Simulation summary

1. clean Ir(111), reaction MoO2Cl2 → MoO2Cl* + Cl* (dissociative adsorption), 1.02 nm² cell: rev-vdW-DF2//r2SCAN+rVV10 (remark: r2SCAN+rVV10 missed its lab check on barriers; a higher saddle may lie on the way; the saddle covers only a later part of the step; the saddle covers only part of the step) reverse activation energy 0.16 eV